First-principles data

Calculations on Rb₃EuSi₂O₇ in #194 with DFT-HSE06 yield a calculated minimum vertical gap between the valence and conduction bands of 3.25 eV.